Ge2Ga2Te5 in Cm, no. 8 | DFT (r2SCAN) (remark: doubtful: it includes the strain energy of another functional's geometry) | heat of formation: -0.10 eV/atom
L21 ZnNi2Ge | PET-OMat-S (machine-learned potential) | heat of formation: -0.23 eV/atom
Sn6PAs3 in R-3m | DFT (PBE) | heat of formation: 0.17 eV/atom
GaAlO3 in R32 | DFT (PBE) (remark: doubtful: it includes the strain energy of another functional's geometry) | heat of formation: -2.35 eV/atom
TaLaPb2O6 in R-3, no. 148 | DFT (PBEsol) (remark: doubtful: it includes the strain energy of another functional's geometry) | heat of formation: -2.35 eV/atom
Mo3WSTe7 in Pm, no. 6 | LAK (remark: doubtful: it includes the strain energy of another functional's geometry) | heat of formation: -0.19 eV/atom
TeO2 in P43212 | DFT (PBEsol) | heat of formation: -1.12 eV/atom; vs expt.: formation enthalpy = -77.3 kcal/mol (298 K)
SnTiBa2O6 in P4/mmm, no. 123 | DFT (r2SCAN) (remark: doubtful: it includes the strain energy of another functional's geometry) | heat of formation: -2.94 eV/atom